1. the aqueous cleavage of the Ge-Ge bond of GeH2(GeH3)-GeH3 (a cluster model of germanium) by NH2O⁻, 3 further explicit waters, etchant at 1 mol/L, direct path with no adduct: LC-ωPBE-D3(BJ)/SMD//B3LYP-D4 (remark: this method missed its lab check) ΔG(separated reactants → reactant complex) at 25 °C 16.0 kJ mol⁻¹, free energy at 25 °C of the bond-cleaved intermediate with a new group on the centre, relative to the isolated reactants 90.0 kJ mol⁻¹, Gibbs energy ΔG of transition state 2 (transfer of hydrogen) relative to the infinitely separated reactants at 25 °C 127.8 kJ mol⁻¹, ΔGPC relative to isolated reactants (T = 25 °C) 39.5 kJ mol⁻¹
2. the aqueous oxidation of the Si-Si bond of Si(SiH3)(OH)F-SiH3 (a cluster model of silicon) by HO2⁻, 3 further explicit waters, etchant at 1 mol/L, multistep oxidation: LC-ωPBE-D3(BJ)/SMD//B3LYP-D4 (remark: this method missed its lab check) ΔG(separated reactants → reactant complex) at 25 °C -23.9 kJ mol⁻¹, relative Gibbs free energy of TS1 (Si-O bond forming and 2 H transfers, 25 °C, separated reactants set to zero) 20.2 kJ mol⁻¹, ΔG of the adduct intermediate with respect to the separate reactants at 25 °C -25.4 kJ mol⁻¹, ΔG(TS2) vs. separated reactants (Si–O forming, Si–Si and O–O breaking, 25 °C) 10.3 kJ mol⁻¹, ΔGPC relative to isolated reactants (T = 25 °C) -554.0 kJ mol⁻¹